When butyltrihydroxysilane adsorbed on clean ruthenium (0001) surface (in-plane cell area 1.01 nm²) is calculated with rev-vdW-DF2//r2SCAN+rVV10 (remark: this method missed its lab check on desorption), the molecular adsorption energy (negative if bound) is -1.33 eV.